Crystal  Space group  Case  Method  Remark  Result
4H-SiC  P6₃mc  nearest-neighbor Fᵢ–Mg_Si pair, in its lowest form at each charge  DFT-HSE06  it may have changed its form; not checked against measurements  strain-induced shift in formation energy under -2% in-plane biaxial strain on (001), q = -1, E_F = E_VBM 562 meV
baddeleyite (ZrO₂)  -  nearest-neighbor La_Zr–C_O pair, in its lowest form at each charge  DFT-HSE06  the supercell may bias an open shell's anisotropy; it may have changed its form; not checked against measurements  E_form(ε_biax = -2%) − E_form(ε_biax = 0), (001) plane, q = 0 212 meV